Computed values

Within rev-vdW-DF2, TaBr5 adsorbed on Al-terminated Al3Ta(110) precovered with 7.2 Br per nm² (1.4 nm² cell) (remark: the surface itself rearranges; may include a further rebuilding of the surface) is found to have a length of the longest Ta-Br bond within the adsorbed species of 2.50 Å.